First-principles data

- AgZn2InTe4 (No. 121): TASK calculated difference between the minimum direct gap and the fundamental gap with the TASK functional 0.00 eV
- ZnGa2SiAs4 (No. 121): TASK calculated difference between the minimum direct gap and the fundamental gap with the TASK functional 0.12 eV
- Rb2PaF7 (No. 15): TASK calculated difference between the minimum direct gap and the fundamental gap with the TASK functional 0.00 eV
- Hg2BeTe3 (No. 36): TASK calculated difference between the minimum direct gap and the fundamental gap with the TASK functional 0.00 eV
- Rb4SnO4 (No. 2): TASK calculated difference between the minimum direct gap and the fundamental gap with the TASK functional 0.06 eV
- HfSi2O6 (C2/c): TASK calculated difference between the minimum direct gap and the fundamental gap with the TASK functional 0.02 eV
- Ba2ZnSi2O7 (No. 15): TASK calculated difference between the minimum direct gap and the fundamental gap with the TASK functional 0.13 eV
- MgZn4Se5 (No. 156): TASK calculated difference between the minimum direct gap and the fundamental gap with the TASK functional 0.00 eV
- ZnWO4 (P2/c): TASK calculated difference between the minimum direct gap and the fundamental gap with the TASK functional 0.06 eV
- SiAsS (P-1): TASK calculated difference between the minimum direct gap and the fundamental gap with the TASK functional 0.71 eV
- 14H-SiC: TASK calculated difference between the minimum direct gap and the fundamental gap with the TASK functional 1.22 eV
- defect chalcopyrite CdAl2Te4 (No. 82): TASK calculated difference between the minimum direct gap and the fundamental gap with the TASK functional 0.05 eV